DFT results

According to LDA, the (10-11) surface of Ba2SH2 in P-3m1 (10.2 Å film) has a theoretical band gap Eg of 2.19 eV.
At the PET-MAD-S 1.6+D3(BJ) (machine-learned potential) level, Be2CuGaS4 in I-42m shows an elastic stiffness coefficient c44 of 65.61 GPa, a VRH Poisson's ratio of 0.277, an isotropic aggregate VP of 6.583 km s⁻¹, a transverse wave speed cT in a polycrystalline solid of 3.655 km s⁻¹ and a θD from elastic constants of 479.1 K.
At the GGA-PBEsol level, Au2Ag2SnBi in I4mm shows a lowest zone-center optical phonon frequency (negative if imaginary) of 45.38 1/cm.
According to GGA-PBEsol, a (110)-oriented film of CaSc4Pd5 (approximately 9 Å thick, indexed in the ordered unit cell, with La on the outermost Ca sites) has a work function Φ of 3.36 eV.